Calculated properties

Q: What does r2SCAN give for La5Zn4Ga (P4/mmm)?
A: The shear modulus G is 26.4 GPa, the Young modulus is 67.4 GPa, the Poisson ratio (ν) is 0.27, the crystal density is 6.41 g/cm³, the bulk modulus is 49.7 GPa and the universal elastic anisotropy index is 0.62.

Task: estimate the r2SCAN result for Ca14Zn4Al12O35 (F23).
Answer: electron density-of-states effective mass 1.3 m0, conduction-band effective DOS at 300 K 3.8e+19 cm^-3, spacing of the two lowest CBs 0.39 eV, effective mass (holes) 0.78 m0, hole DOS mass m_dh 3.2 m0 and effective DOS N_v (T = 300 K) 1.4e+20 cm^-3

Q: What does r2SCAN give for Rb2KNbOF5 (I4mm)?
A: The average net Bader charge per Rb atom is 0.91 e, the average net Bader charge per K atom is 0.88 e, the average net Bader charge per Nb atom is 2.53 e, the average net Bader charge per O atom is -1.17 e and the average net Bader charge per F atom is -0.81 e.

Task: estimate the r2SCAN result for HfCoGa5 (P4/mmm, tetragonal).
Answer: Hf-site V_zz -8.01 ×10²¹ V/m², η of the EFG at Hf 0.00, absolute value of the nuclear quadrupole coupling constant of hafnium 653 MHz, highest pure quadrupole resonance frequency of hafnium 140 MHz, Co-site V_zz 0.34 ×10²¹ V/m² and η of the EFG at Co 0.00

Q: What does r2SCAN give for Yb2Sn (P63/mmc)?
A: The unscreened Drude plasma energy is 1.68 eV, the position of the lowest plasmon resonance is 12.38 eV, the α_s (opaque sample) is 49 %, the luminous transmittance T_lum for a 10 nm thin film is 21 %, the width of the energy range where the principal components of Re ε differ in sign is 0.00 eV and the average interband ε₂ between 800 and 2500 nm is 27.

Task: estimate the r2SCAN result for NdCu4P2 (Pnnm, orthorhombic).
Answer: L* 75, a* (CIELAB colour) 1, colour coordinate b* 2 and CIELAB chroma 2

Q: What does r2SCAN give for rhombohedral B4C?
A: The m_e* is 1.30 m0.

Q: What does r2SCAN give for Ca2Cu3AgAs4 (P-4m2)?
A: The λ_dip (reflectance) is 620 nm and the reflectivity at the dip wavelength is 33 %.